Calculated properties

Sc-Zn-Al compound Sc₄Zn₃Al [R-3m], neutral missing scandium atom (14-fold site), 32-atom cell, from the pure elements by PET-MAD-S 1.6 (machine-learned potential) → E_form 2.32 eV
nickel silicide (Ni₅Si₂) [P2/m], nickel-site platinum (11-fold site), 1 in 20 by PBEsol → mean density of states in a window of roughly ±0.4 eV centred on EF 0.603 states/eV per atom
AgMnBr3 [C2/m], neutral Ag vacancy, 30-atom cell by PBEsol → total magnetic moment per cell 29 μB, maximum local spin moment 4.381 μB
GaAl₆BN₈ [F-43m], neutral boron-on-nitrogen antisite (next to 1 B), 32-atom cell by PBEsol → total magnetic moment per cell 1.999 μB, maximum local spin moment 0.569 μB